tetragonal bismuth oxybromide (001) on top of trigonal barium antimonate (10-12); r2SCAN+rVV10 with HSE06 band edges; valence band offset of BiOBr with respect to BaSb2O6: 0.462 eV; conduction band offset of BiOBr with respect to BaSb2O6: -1.61 eV
scheelite-type zirconium germanate (001) on top of cubic rubidium bromide (100); r2SCAN+rVV10 with HSE06 band edges; valence band offset of ZrGeO4 with respect to RbBr: -1.16 eV; conduction band offset of ZrGeO4 with respect to RbBr: -0.700 eV
trigonal BaMg2Sb2 (0001) on top of orthorhombic indium(I) iodide (111), coincidence cell 2; r2SCAN+rVV10 with HSE06 band edges; valence band offset of BaMg2Sb2 with respect to InI: 0.539 eV; conduction band offset of BaMg2Sb2 with respect to InI: 0.289 eV
hexagonal molybdenum disulfide (0001) on top of cubic copper niobium sulfide (110); r2SCAN+rVV10 with HSE06 band edges; valence band offset of MoS2 with respect to Cu3NbS4: -0.323 eV; conduction band offset of MoS2 with respect to Cu3NbS4: -1.46 eV
cubic ScAuSn (110) on top of hexagonal molybdenum ditelluride (0001); r2SCAN+rVV10 with HSE06 band edges; valence band offset of ScAuSn with respect to MoTe2: 0.937 eV; conduction band offset of ScAuSn with respect to MoTe2: -0.116 eV
orthorhombic Y3TaO7 (100) on top of cubic lead selenide (110); r2SCAN+rVV10 with HSE06 band edges; valence band offset of Y3TaO7 with respect to PbSe: -2.97 eV; conduction band offset of Y3TaO7 with respect to PbSe: 1.78 eV
P42/m PdS(101) on P42/mnm SnO2(100); r2SCAN+rVV10 with HSE06 band edges; valence band offset of PdS with respect to SnO2: 2.01 eV; conduction band offset of PdS with respect to SnO2: 0.0354 eV
tetragonal hafnium oxide (101) on top of trigonal Mg3Nb6O11 (10-10); r2SCAN+rVV10 with HSE06 band edges; valence band offset of HfO2 with respect to Mg3Nb6O11: -3.73 eV; conduction band offset of HfO2 with respect to Mg3Nb6O11: 1.40 eV
Cmcm CaPtO3(110) on F-43m InP(110); r2SCAN+rVV10 with HSE06 band edges; valence band offset of CaPtO3 with respect to InP: 0.540 eV; conduction band offset of CaPtO3 with respect to InP: 2.27 eV
tetragonal tin dioxide (100) on top of antifluorite sodium oxide (111); r2SCAN+rVV10 with HSE06 band edges; valence band offset of SnO2 with respect to Na2O: -2.27 eV; conduction band offset of SnO2 with respect to Na2O: -3.01 eV
cubic strontium manganite (100) on top of orthorhombic Gd3NbO7 (010); r2SCAN+rVV10 with HSE06 band edges (remark: 4f levels left out); valence band offset of SrMnO3 with respect to Gd3NbO7: -0.462 eV; conduction band offset of SrMnO3 with respect to Gd3NbO7: -2.77 eV
tetragonal InGaAs2 (100) [zincblende (110)] on top of monoclinic scandium niobate (110); r2SCAN+rVV10 with HSE06 band edges; valence band offset of InGaAs2 with respect to ScNbO4: 3.68 eV; conduction band offset of InGaAs2 with respect to ScNbO4: -0.893 eV
tetragonal NaMgAs (001) on top of cubic strontium titanate (100); r2SCAN+rVV10 with HSE06 band edges; valence band offset of NaMgAs with respect to SrTiO3: 3.17 eV; conduction band offset of NaMgAs with respect to SrTiO3: 1.59 eV
cubic ScPtSb (110) on top of tetragonal Si3Ge (112) [diamond structure (110)]; r2SCAN+rVV10 with HSE06 band edges; valence band offset of ScPtSb with respect to Si3Ge: 0.480 eV; conduction band offset of ScPtSb with respect to Si3Ge: 0.432 eV
Fd-3m Si(110) on F-43m SiC(110); r2SCAN+rVV10 with HSE06 band edges; valence band offset of Si with respect to SiC: 1.40 eV; conduction band offset of Si with respect to SiC: 0.292 eV; vs experimental value: the interface of Si with SiC (amorphous): valence band offset = 0.6 eV (in size, film, both layers hydrogenated amorphous, stoichiometric SiC, approximate, XPS)
cubic rubidium bromide (100) on top of scheelite-type hafnium germanate (001); r2SCAN+rVV10 with HSE06 band edges; valence band offset of RbBr with respect to HfGeO4: 1.31 eV; conduction band offset of RbBr with respect to HfGeO4: 0.423 eV
orthorhombic perovskite sodium magnesium fluoride (101) on top of monoclinic bismuth vanadate (010); r2SCAN+rVV10 with HSE06 band edges; valence band offset of NaMgF3 with respect to BiVO4: -2.33 eV; conduction band offset of NaMgF3 with respect to BiVO4: 4.15 eV
Cmcm InPO4(011) on C2/c Y2MoO6(100); r2SCAN+rVV10 with HSE06 band edges; valence band offset of InPO4 with respect to Y2MoO6: -0.699 eV; conduction band offset of InPO4 with respect to Y2MoO6: 0.499 eV
Fd-3m Si(111) on F-43m BAs(110); r2SCAN+rVV10 with HSE06 band edges; valence band offset of Si with respect to BAs: 0.158 eV; conduction band offset of Si with respect to BAs: -0.481 eV
I4/mmm Ba2SnO4(001) on Fddd SrN6(001), fit 2; r2SCAN+rVV10 with HSE06 band edges; valence band offset of Ba2SnO4 with respect to SrN6: 1.35 eV; conduction band offset of Ba2SnO4 with respect to SrN6: 0.859 eV
Pbcn Rh2O3(100) on P4/nmm SnO(001); r2SCAN+rVV10 with HSE06 band edges; valence band offset of Rh2O3 with respect to SnO: -0.188 eV; conduction band offset of Rh2O3 with respect to SnO: 2.13 eV
cubic cesium hydride (100) on top of cubic barium stannate (100); r2SCAN+rVV10 with HSE06 band edges; valence band offset of CsH with respect to BaSnO3: 0.145 eV; conduction band offset of CsH with respect to BaSnO3: 0.782 eV
monoclinic ditellurium pentoxide (001) on top of rhombohedral alumina (01-12), coincidence cell 2; r2SCAN+rVV10 with HSE06 band edges; valence band offset of Te2O5 with respect to Al2O3: 0.307 eV; conduction band offset of Te2O5 with respect to Al2O3: -4.55 eV
tetragonal lead titanate (100) on top of zircon-type zirconium silicate (100); r2SCAN+rVV10 with HSE06 band edges; valence band offset of PbTiO3 with respect to ZrSiO4: 1.41 eV; conduction band offset of PbTiO3 with respect to ZrSiO4: -2.23 eV